{"compound": "MoW3S2Se6", "system": "two-dimensional crystal", "method": "r2SCAN+rVV10", "remark": "doubtful", "EA [eV]": 4.02}
{"compound": "Na2ScFeF7", "space_group": "Imma", "method": "r2SCAN meta-GGA", "magnetic moment per atom [μ_B/atom]": 0.00}
{"compound": "trigonal WTiSSe3", "space_group": "P3m1", "method": "optB88-vdW", "remark": "doubtful: it includes the strain energy of another functional's geometry", "formation energy [eV atom⁻¹]": -0.87}
{"compound": "LaInNi2O6", "space_group": "R3", "method": "PET-OMat-S (machine-learned potential)", "frequency of the lowest Γ-point optical mode (negative values denote imaginary frequencies) [cm^-1]": 108.2}
{"compound": "tetragonal NaLiH2", "space_group": "P4/mmm", "system": "(001) in-plane biaxial strain of +2%", "method": "DFT (PBEsol)", "CBM effective mass [mₑ]": 0.45}
{"compound": "rhombohedral Al2AsSb", "space_group": "R3m", "system": "(0001)-plane biaxial strain: +1.6%, cell clamped out of plane", "method": "DFT (PBE)", "frequency of the lowest Γ-point optical mode (negative values denote imaginary frequencies) [cm^-1]": 61.62}
{"compound": "AlN", "lab value": "shear modulus = 131 GPa (ceramic, average over several tests, plate impact tests), Young's modulus = 300 GPa (wurtzite, ceramic), C11 = 411 GPa (wurtzite, single crystal, Brillouin scattering), C12 = 149 GPa (wurtzite, 298 K), C13 = 100 GPa", "method": "DFT (PBEsol)", "G_VRH [GPa]": 119.8, "Hill Young's modulus EH [GPa]": 300.2, "elastic stiffness c11 [GPa]": 381.3, "elastic stiffness c12 [GPa]": 137.7, "elastic stiffness c13 [GPa]": 107.5}
{"compound": "In2Al3P2As3", "space_group": "Imm2", "method": "revPBE+D3(BJ)", "hole conductivity effective mass (directional harmonic mean) [mₑ]": 0.223}
{"compound": "trigonal Zn2SSe", "space_group": "P3m1", "system": "(0001) in-plane biaxial strain of +1%", "method": "r2SCAN meta-GGA", "average volume per atom [Å³/atom]": 21.4}
{"compound": "tetragonal MoAl2", "space_group": "I4/mmm", "method": "SevenNet-0 (machine-learned potential)", "remark": "without LO-TO splitting", "top zone-centre optical mode [cm^-1]": 285}
{"compound": "NaLiC2", "space_group": "Imm2", "system": "+2% biaxial strain in the (010) plane", "method": "DFT (PBE)", "total energy per atom referenced to zero strain [meV per atom]": 0.976, "average of the two in-plane principal stresses (tension taken as positive) [GPa]": 0.892}
{"compound": "trigonal In3P2As", "space_group": "P3m1", "system": "(0001) in-plane biaxial strain of +1.5%", "method": "HSE06@PBE", "calculated Eg^dir [eV]": 0.880}
{"compound": "hexagonal Ta3Ir3Ge2Si", "space_group": "P-6", "method": "MACE-MPA-0 (machine-learned potential)", "formation energy [eV atom⁻¹]": -0.48}
{"compound": "monoclinic W3MoSe4Te3S", "space_group": "Pm", "method": "HSE06 hybrid DFT", "calculated energy gap [eV]": 1.12}
{"compound": "tetragonal Sc2CN", "space_group": "P4/mmm", "method": "DFT (PBE)", "frequency of the lowest Γ-point optical mode (negative values denote imaginary frequencies) [cm^-1]": 236.1}
{"compound": "AuHO2", "system": "two-dimensional crystal", "method": "DFT (PBE)", "remark": "doubtful", "unit cell dimension a [Å]": 3.085}